DFT results

TaVO<sub>5</sub> (P4/n) was studied in r2SCAN, where its cohesive energy with spin-orbit coupling equals 6.57 eV/atom. Within r2SCAN, CaTa2O6 (Pnma) is found to have a cohesive energy with spin-orbit coupling of 7.08 eV/atom. Na<sub>2</sub>OsO<sub>4</sub> (P-62m) was studied in r2SCAN, where its cohesive energy with spin-orbit coupling equals 4.57 eV/atom. Ca<sub>2</sub>NiPtO<sub>6</sub> (C2/m) was studied in r2SCAN, where its cohesive energy with spin-orbit coupling equals 4.86 eV/atom. Within r2SCAN+rVV10, NaCu<sub>2</sub>HfCl<sub>8</sub> (P-1) is found to have a cohesive energy with spin-orbit coupling of 3.72 eV/atom. monoclinic HfO2 (P21/c) was studied in r2SCAN, where its cohesive energy with spin-orbit coupling equals 7.70 eV/atom. As measured, it has a cohesive energy of 7.6959 eV per atom (monoclinic, 0 K). Within r2SCAN+rVV10, TaNS (R-3m) is found to have a cohesive energy with spin-orbit coupling of 6.51 eV/atom. Within r2SCAN, Cu<sub>2</sub>WO<sub>4</sub> (P-1) is found to have a cohesive energy with spin-orbit coupling of 5.30 eV/atom. Within r2SCAN, Sc<sub>2</sub>WO<sub>6</sub> (P4<sub>2</sub>/mnm) is found to have a cohesive energy with spin-orbit coupling of 6.82 eV/atom. Mg<sub>3</sub>WN<sub>4</sub> (Pmn2<sub>1</sub>) was studied in r2SCAN, where its cohesive energy with spin-orbit coupling equals 5.06 eV/atom. cubic WO<sub>3</sub> was studied in r2SCAN, where its cohesive energy with spin-orbit coupling equals 6.28 eV/atom. Experiment gives WO3 (P21/c) a cohesive energy of 2439.8 kJ/mol, or 6.3217 eV per atom (standard enthalpy of atomisation at 298 K).